With r2SCAN+U+rVV10, we obtain for Sr3CuO2(O2)2 (P21/c) an atomic volume of 14.1 Å^3/atom.

Calculations on trigonal ScAl9N10 (P3m1, #156) with DFT (r2SCAN) yield an atomic volume of 10.6 Å^3/atom.